Calculated properties

Q: What does r2SCAN give for NiPrSi2 (#38)?
A: The highest spin moment of any atom is 2.078 μB.

Task: estimate the HSE06 result for AlPtV (#216).
Answer: calculated bandgap energy 0.83 eV

Task: estimate the LDA result for CKP (#9).
Answer: G_VRH 5.38 GPa, Young's modulus (Voigt–Reuss–Hill average) 13.90 GPa, νH 0.292, longitudinal acoustic velocity (polycrystalline average) 3.208 km s⁻¹, isotropic aggregate VS 1.738 km s⁻¹ and θD from the mean sound velocity 196.1 K

Task: estimate the HSE06 result for BaPt3 (#166) (ε_[11-20] = -1.5%, uniaxial).
Answer: mean atomic volume 24.3 Å^3/atom